PBEsol ΔSCF on r2SCAN+rVV10 geometries predicts that a surface Ru atom (bonded to 3 H and 9 Ru, and to C of the adsorbate; 0.4 Å above the adsorbate-free surface's top heavy atom) beside intact adsorbed CF2 on 1 ML H(fcc)/Ru(0001) (at a coverage of 0.99/nm²) (remark: its lab check passed, but had no case like this; at best metastable, as a reacted form is lower; a bond of the surface opens) has a Ru 3d5/2 binding energy (referenced to the Fermi level, calibrated to one measured line) of 280.03 eV and a Ru 3d5/2 CLS relative to the substrate component of 0.04 eV.